DFT results

We ran LDA on GaVC2(11-20) [#186] (film 4.9 angstroms in thickness) and found that its calculated bandgap energy is 0.28 eV.
We ran HSE03 on the (11-20) surface of BeZn3S3Se [P3m1] (9.4 Å film) and found that its calculated bandgap energy is 3.44 eV.